Calculated properties

* rhombohedral InAl<sub>4</sub>P<sub>4</sub>Sb in R3m, +3% strain along the [11-20] axis, no transverse cell relaxation: DFT-PBEsol (remark: without LO-TO splitting) ω<sub>max</sub>(Γ) 444 cm-1
* tetragonal CuTiGe in I4/mmm: DFT-PBEsol (remark: without LO-TO splitting) ω<sub>max</sub>(Γ) 295 cm-1
* orthorhombic LaHf<sub>2</sub>CoIr in Cmcm: DFT-PBEsol (remark: without LO-TO splitting) ω<sub>max</sub>(Γ) 220 cm-1
* orthorhombic Na<sub>2</sub>Ag<sub>2</sub>TiS<sub>4</sub> in C222: hybrid DFT (HSE06) (remark: without LO-TO splitting) ω<sub>max</sub>(Γ) 422 cm-1
* monoclinic Y<sub>2</sub>Si<sub>2</sub>Se<sub>7</sub> in C2/m: SevenNet-l3i5 (machine-learned potential) (remark: without LO-TO splitting) ω<sub>max</sub>(Γ) 449 cm-1
* tetragonal Nb<sub>7</sub>Ir in I4/mmm, at the lattice parameters of V<sub>7</sub>Ir: DFT-PBEsol (remark: without LO-TO splitting) ω<sub>max</sub>(Γ) 363 cm-1
* monoclinic Al<sub>3</sub>PAsSb in Cm, under 1 GPa: DFT (r2SCAN) (remark: without LO-TO splitting) ω<sub>max</sub>(Γ) 425 cm-1
* tetragonal Ti<sub>3</sub>Ir<sub>2</sub>Pt in P4/mmm: DFT-PBEsol (remark: without LO-TO splitting) ω<sub>max</sub>(Γ) 300 cm-1